DFT results

Ru [P6₃/mmc, hexagonal], N-S pair (interstitial N and S on Ru's site), pair at 2.53 Å in a cell of 96 lattice sites, no bridging host atoms, 5 Ru in the first shell of N | r²SCAN | displacement of S from the ideal lattice site 0.63 Å